When As on Zr's site in monoclinic ZrO2 (P21/c) (charge +1) is calculated with r2SCAN, the QTAIM charge of a single Zr atom 3.4 Å away from the defect centre is 2.66 e, the QTAIM charge of a single Zr atom 3.5 Å away from the defect centre is 2.65 e, the QTAIM charge of a single O atom 3.5 Å away from the defect centre is -1.29 e, the average net Bader charge of 2 zirconium atoms at a distance of 3.6 Å from the defect centre is 2.67 e, the QTAIM charge of a single O atom 3.7 Å away from the defect centre is -1.36 e and the QTAIM charge of a single Zr atom 3.9 Å away from the defect centre is 2.67 e.